{"compound": "Bi2S3", "system": "sheet, biaxial in-plane strain ε = +3.6%", "method": "HSE06@PBE", "valence band maximum below the vacuum level [eV]": 6.90}
{"compound": "GaInS2", "system": "sheet", "method": "HSE06@PBE", "remark": "doubtful", "valence band maximum below the vacuum level [eV]": 7.00}
{"compound": "ScSbSeTe2", "system": "sheet", "method": "HSEsol", "remark": "doubtful", "valence band maximum below the vacuum level [eV]": 6.29}
{"compound": "MoSe4W", "system": "sheet, biaxial in-plane strain ε = +3%", "method": "PBEsol", "valence band maximum below the vacuum level [eV]": 5.39}
{"compound": "Ga2SSe", "system": "sheet", "method": "PBEsol", "remark": "doubtful", "valence band maximum below the vacuum level [eV]": 5.95}
{"compound": "MgO2Sn", "system": "sheet, -3% uniaxial strain along the shortest lattice vector", "method": "HSEsol", "remark": "doubtful", "valence band maximum below the vacuum level [eV]": 4.22}
{"compound": "BrPZn2", "system": "sheet, +1.5% uniaxial strain along the shortest lattice vector", "method": "revPBE+SOC", "remark": "doubtful", "valence band maximum below the vacuum level [eV]": 4.09}
{"compound": "Bi2SeTe2", "system": "sheet", "method": "LDA", "remark": "doubtful", "valence band maximum below the vacuum level [eV]": 6.08}
{"compound": "BiSbSe2Te", "system": "sheet", "method": "HSE06", "remark": "doubtful", "valence band maximum below the vacuum level [eV]": 6.00}
{"compound": "Se2V", "system": "sheet", "method": "PBE", "valence band maximum below the vacuum level [eV]": 5.44}
{"compound": "Pd2S2SeTe", "system": "sheet, biaxial in-plane strain ε = -1%", "method": "PBE", "remark": "doubtful", "valence band maximum below the vacuum level [eV]": 5.20}
{"compound": "ZrSSe", "system": "sheet", "method": "HSE06@PBE", "remark": "doubtful", "valence band maximum below the vacuum level [eV]": 6.19}
{"compound": "Al2SSe", "system": "sheet, biaxial in-plane strain ε = +1%", "method": "PBE", "valence band maximum below the vacuum level [eV]": 5.93}
{"compound": "HfO2", "system": "sheet", "method": "HSE06", "valence band maximum below the vacuum level [eV]": 9.03}
{"compound": "Se4TiZr", "system": "sheet, cell parameters taken from HfZrSe4", "method": "PBEsol", "valence band maximum below the vacuum level [eV]": 5.46}
{"compound": "H6Na2O6Sn", "system": "sheet", "method": "PBEsol", "valence band maximum below the vacuum level [eV]": 5.99}
{"compound": "HfS2Se2Ti", "system": "sheet, uniaxial strain of +2.4% parallel to the shortest primitive vector, no Poisson relaxation", "method": "PBEsol+SOC", "valence band maximum below the vacuum level [eV]": 5.48}
{"compound": "S2Zr", "system": "sheet, -0.75% uniaxial strain along the shortest lattice vector", "method": "HSE06", "valence band maximum below the vacuum level [eV]": 6.90}
{"compound": "HfSe6TiZr", "system": "sheet", "method": "vdW-DF-cx", "valence band maximum below the vacuum level [eV]": 5.48}
{"compound": "BiS3Sb", "system": "sheet", "method": "PBEsol", "valence band maximum below the vacuum level [eV]": 5.83}
{"compound": "Bi2SSeTe", "system": "sheet", "method": "HSE03", "remark": "doubtful", "valence band maximum below the vacuum level [eV]": 6.63}
{"compound": "Cd2ClP", "system": "sheet, +2.4% in-plane uniaxial strain perpendicular to the shortest lattice vector, other dimensions fixed", "method": "HSEsol", "remark": "doubtful", "valence band maximum below the vacuum level [eV]": 5.06}
{"compound": "PbSe2Sn", "system": "sheet", "method": "LAK", "remark": "doubtful: it relaxed to a cell whose proportions differ from the given one's by over 8%", "valence band maximum below the vacuum level [eV]": 4.27}
{"compound": "As3Bi2Br3Ga2", "system": "sheet", "method": "r²SCAN+rVV10", "remark": "doubtful", "valence band maximum below the vacuum level [eV]": 5.89}